Calculated properties

crystal & symmetry & functional & remark & longitudinal speed of sound in a polycrystal [km/s] & transverse speed of sound in a polycrystal [km/s] & elastic Debye temperature [K] \\
\hline
Ba7SrSi16 & Pm & PBEsol & - & 4.145 & 2.416 & 265.1 \\
Ti$_{2}$WNi & Fm$\bar{3}$m, cubic & EAM (force field) & - & 4.963 & 2.301 & 307.7 \\
ordered Ca$_{2}$SnSe$_{2.5}$S$_{0.5}$ & C2, monoclinic & PBEsol & - & 4.610 & 2.627 & 295.6 \\
Sr$_{2}$PdPtGe$_{6}$ & Amm2, orthorhombic & r2SCAN & - & 4.223 & 2.193 & 266.3 \\
LuCu$_{2}$ & Fd$\bar{3}$m, cubic & SevenNet-l3i5 (machine-learned potential) & - & 3.547 & 1.660 & 218.9 \\
Ti$_{3}$ZnCu$_{2}$Ga$_{6}$ & C2/m, monoclinic & PBEsol & - & 5.634 & 3.280 & 447.2 \\
Ag$_{3}$Au$_{5}$ & Amm2, orthorhombic & PBEsol & - & 3.541 & 1.544 & 202.5 \\
Ca2Ag3Au3Ga4 & Imm2 & PBEsol & - & 3.817 & 1.948 & 243.4 \\
Li$_{3}$Rh$_{6}$Si$_{2}$Ge & Immm, orthorhombic & PBEsol & - & 6.329 & 3.585 & 519.1 \\
Zr$_{2}$MnCo$_{6}$Sn$_{3}$ & Immm, orthorhombic & PBEsol & - & 5.585 & 2.998 & 410.9 \\
InGa$_{3}$Al$_{2}$P$_{6}$ & Pmm2, orthorhombic & PBEsol & - & 6.223 & 3.532 & 423.5 \\
PtCo$_{2}$Al & I$\bar{4}$m2, tetragonal & PBEsol & - & 5.222 & 2.558 & 370.8 \\
La$_{4}$Ni$_{3}$PtZn$_{2}$ & Cm, monoclinic & r2SCAN & - & 3.600 & 1.595 & 194.2 \\
Mg$_{3}$ZrAu$_{4}$ & Im$\bar{3}$m, cubic & PET-OMat-S (machine-learned potential) & - & 3.364 & 1.540 & 194.2 \\
Na2CdSnSe2S2 & C2 & PBEsol & - & 2.967 & 1.351 & 149.4 \\
ordered In$_{0.5}$Al$_{0.25}$Ga$_{0.25}$Te & Cm, monoclinic & GAM & doubtful: it relaxed to a cell whose proportions differ from the given one's by over 8% & 1.884 & 1.021 & 99.94 \\
Zr$_{3}$SnH & Pm$\bar{3}$m, cubic & MACE-MPA-0 (machine-learned potential) & doubtful: the cell is unstable against strain in DFT & 5.101 & 2.423 & 310.5 \\
ordered K$_{0.5}$Na$_{0.5}$CaClBr$_{2}$ & Amm2, orthorhombic & PBEsol & - & 3.277 & 1.712 & 186.8 \\
Sn$_{2}$SiC$_{3}$ & Imm2, orthorhombic & PET-OMAD-S (machine-learned potential) & - & 6.854 & 4.005 & 550.7 \\
ordered Sn$_{0.25}$Si$_{0.375}$Ge$_{0.375}$ & Cm, monoclinic & GFN1-xTB (tight binding) & - & 5.092 & 2.646 & 302.0 \\
ordered Zr$_{2}$As$_{0.25}$P$_{0.75}$ & I4mm, tetragonal & PBEsol & - & 5.817 & 3.091 & 390.1 \\
Mg$_{2}$SnPb$_{3}$As$_{4}$ & Pm, monoclinic & r2SCAN & - & 2.975 & 1.657 & 184.6 \\
L12 AgCu3 & Pm-3m & LDA & - & 4.930 & 2.336 & 339.6 \\
Nb$_{4}$C$_{3}$N & Fmm2, orthorhombic & PBEsol & - & 7.954 & 4.352 & 646.8 \\